Calculated properties

compound	space group	functional	bulk modulus [GPa]
In7P3As3Sb	Imm2	DFT-PBEsol	57